MS0 gives Ti2Au2Al3Ga (Fmmm) (remark: doubtful: it includes the strain energy of another functional's geometry) a mixing enthalpy with respect to P4/mmm TiAuAl2 and P4/mmm TiAuGa2 of -2.640 meV atom⁻¹.